Computed values

formula & case & theory & remark & result \\
\hline
slab model of the orthorhombic Pca21 HfO2 (001) surface (free-standing, 5 cation layers) & bare slab, polar direction along c, face labels follow the polarization of the bulk-truncated structure & r2SCAN on r2SCAN+rVV10 geometries & not checked against measurements & energy of the crystal that it was cut from relative to the bulk monoclinic (P21/c) phase 61.7 meV per cation \\
slab model of the orthorhombic Pca21 ZrO2 (010) surface (free-standing, 4 cation layers) & polar axis along c, 2 O per surface replaced by 2 F each, per 27 Å² cell & r2SCAN+rVV10 & not checked against measurements & energy of the crystal that it was cut from relative to the bulk monoclinic (P21/c) phase 34.8 meV per cation \\
a free-standing (001) film of 6 cation layers cut from polar orthorhombic (Pca21) Hf0.5Zr0.5O2 & polar axis c, Hf and Zr in alternate planes, 1×2 cell, with 1 × (F⁻ added on the positive face and O replaced by F on the negative face) per 53 Å² cell & r2SCAN+rVV10 & not checked against measurements & energy of the crystal that it was cut from relative to the bulk monoclinic (P21/c) phase 39.3 meV per cation; vacuum level at the polarization's positive face minus that at its negative face -0.10 eV \\